First-principles data

LDA on r2SCAN+rVV10 geometries run on a shorted capacitor of monoclinic (P21/c) ZrO2 (001) between Si-ended CoSi2(001) electrodes, 8 cation planes thick, clamped to the polar phase's lattice, twofold axis a along the polar phase's long axis, fluorite-type CoSi2 strained to fit the film, abrupt single-domain model (remark: not checked against measurements) finished: energy relative to the same capacitor with a polar film = -17 meV per formula unit, part of the energy relative to the polar capacitor that comes from the two interfaces and the field = 0.20 J/m²